{"compound": "ReMo3S5Se3", "space_group": "Pm", "method": "PBE+D3(BJ)", "formation energy per atom [eV atom⁻¹]": -0.7}